First-principles data

Formula, Symmetry, Functional, Remark, Energy of mixing from In4As3Sb and In4N3Sb in the Pmm2 structure [meV/atom]
In4AsN2Sb, #25, GGA-PBE, doubtful: the cell and its end members may not have kept one structure, 128.2